At the DFT (r2SCAN) level, the (21-34) facet of Sc3GaO6 (scandium gallium oxide) in R-3 shows an ionization energy of 5.66 eV. According to DFT (r2SCAN), the (10-10) facet of Y2Ge (yttrium germanide) in P-62m has an adsorption energy of whole N2 in r2SCAN of -3.67 eV. At the the study of a defect (r²SCAN, against HSE06's band edges) level, interstitial P in X2-Y2SiO5 in C2/c shows a defect's formation energy in mid-gap, under the growth that favours it of 3.06 eV and an interstitial's formation energy in mid-gap, from its element of 3.06 eV. According to DFT (r2SCAN), MgCu2-type SrPt2 has a volume of 19.9 Å³/atom. According to DFT (r2SCAN), Sr2Hf3S8 (strontium hafnium sulfide) in C2/m has a density of 4.83 g/cm³, an energy above competing phases of 13 meV/atom and a cohesive energy of 5.58 eV/atom. According to hybrid DFT (HSE06), Cu2ZnGeTeS3 in Cm has a theoretical band gap of 1.17 eV. According to DFT (r2SCAN), ZnGa2SnP4 (zinc gallium tin phosphide) in I-42m has a volume of 21.4 Å³/atom. In the lab, HfIrSi (Pnma) shows a band gap of 0 eV (C37 (Co2Si type), a metal, no gap). At the DFT (r2SCAN) level, HfIrSi (hafnium iridium silicide) in Pnma shows a theoretical band gap of 0.00 eV.